r2SCAN+D3(BJ) run on NbS2 in Cmcm finished: average DOS within approximately ±0.4 eV of the Fermi level = 0.688 states/eV per atom